Calculations on a freestanding (001)-oriented film of GeO2 in the α-PbO2 structure (Pbcn, 8 cation layers thick) (indexed with a = 4.3 Å, b = 5.3 Å, c = 4.8 Å, no adsorbates) with r²SCAN+rVV10 (remark: not checked against measurements) yield a spacing between cation layers 1 and 2 (counted from the surface, mean of both faces) of 2.433 Å, a spacing between cation layers 2 and 3 (counted from the surface, mean of both faces) of 2.402 Å, a spacing between cation layers 3 and 4 (counted from the surface, mean of both faces) of 2.382 Å and a spacing between cation layers 4 and 5 (counted from the surface, mean of both faces) of 2.389 Å.